Calculated properties

NdRu2B2 in Fddd, #70 / r2SCAN meta-GGA / rigidity modulus: 60 GPa / Young's modulus: 163 GPa